According to HSE06 on r2SCAN geometries, an O atom (bonded to 1 In, 1 Ga and 1 Zn; 2.95 Å from the defect) at interstitial H (charge -1; as H on metal; nearest metals Zn at 1.6 Å, Zn at 1.8 Å, Ga at 2.8 Å, Ga at 3.0 Å and In at 3.1 Å) in amorphous InGaZnO4 (cooled at 3 K/ps) (remark: such values missed their lab check; a learned potential made the glass; usually not the lowest form at this charge) has a ¹⁷O quadrupolar coupling constant C_Q of 3.37 MHz.